{"compound": "TiHg2Ag2F18", "space_group": "P-3", "method": "r²SCAN+rVV10", "cell volume per atom [A^3/atom]": 13.7}
{"compound": "Al8AgY23O48", "space_group": "P1", "method": "r2SCAN", "cell volume per atom [A^3/atom]": 13.0}
{"compound": "Al4Cu9Sr", "space_group": "I4/mcm", "method": "r2SCAN", "cell volume per atom [A^3/atom]": 14.4}
{"compound": "Ga2Ni2Sb", "space_group": "P3m1", "method": "r2SCAN", "cell volume per atom [A^3/atom]": 15.4}
{"compound": "LaCaN3", "space_group": "P4/nmm", "method": "r2SCAN", "cell volume per atom [A^3/atom]": 15.7}
{"compound": "Pt7Hf6YGe7", "space_group": "R3", "method": "r2SCAN", "cell volume per atom [A^3/atom]": 19.6}
{"compound": "Fe4B6O13", "space_group": "I-42m", "method": "r²SCAN+U", "cell volume per atom [A^3/atom]": 9.3}
{"compound": "Ca3SrP2I2", "space_group": "R-3m", "method": "r2SCAN", "cell volume per atom [A^3/atom]": 31.2}